Simulation summary

Formula, Space group, System, Method, Surface formation energy [J m⁻²]
tetragonal CaPtSi₃, "I4mm, tetragonal", "(100) face, outermost layer CaPtSi₃, subsurface CaPtSi₃", r²SCAN, 0.99
triclinic C₁₈H₂₈Cl₄N₄O₁₀S₂Zn, "P1̄, triclinic", "(11̄0) face, outermost layer H (out of CHS), subsurface H (out of CH), H, C (out of CH), CH (out of COH), a half-occupied layer of H, N, H (out of CH), Cl, C (out of CH), a half-occupied layer of H, O (out of COH), H, Cl, O, H (out of CH), H, CH₂, C (out of CH), CH, H, CS (out of CHS) and C₂O₂", r²SCAN+rVV10, 0.15
orthorhombic EuIn₂Pd, "Cmcm, orthorhombic", "(010) face, outermost layer Eu, subsurface 2 In", r²SCAN, 0.74
rhombohedral NSr₂, "R3̄m, rhombohedral", "(101̄10) face, outermost layer Sr, subsurface N", r²SCAN+rVV10, 0.53
alpha-Sr2VO4, I4/mmm, "(001) surface, ending in O over Sr", r²SCAN, 0.73
tetragonal Pt₂SbY₅, "I4/mcm, tetragonal", "(001) face, outermost layer a half-occupied layer of Sb, subsurface 2 Y", r²SCAN, 0.84
monoclinic AlSr₂, "C2/m, monoclinic", "(001) face, outermost layer Sr, subsurface Sr and Al", r²SCAN, 0.33
rhombohedral Ca₂MnPt₃, "R3̄m, rhombohedral", "(101̄1) face, outermost layer a half-occupied layer of Pt, subsurface Ca", r²SCAN, 1.30
distorted inverse spinel CuLiO₄V, -, "(123) face, outermost layer O, subsurface a half-occupied layer of Li, V, 2 O, O, O, LiCu₂ and O", r²SCAN, 0.86
BaSn2O3, C2/c, "(010) surface, ending in Ba over O", r²SCAN, 0.65
Hf2NbC3, P-3m1, "(0001) surface, ending in half a plane of Nb over C", r²SCAN, 4.00
hexagonal La₃Sb₅Ti, "P6₃/mcm, hexagonal", "(101̄1) face, outermost layer a half-occupied layer of TiSb₂, subsurface La", r²SCAN+rVV10, 0.99